Computed values

YHfTaO6 (space group P21/c), (001) slab, against: SiC | band alignment (HSE06, as a correction to r2SCAN) (remark: about 0.5 eV less on a face of like energy) | barrier for holes from cubic SiC by HSE06 1.94 eV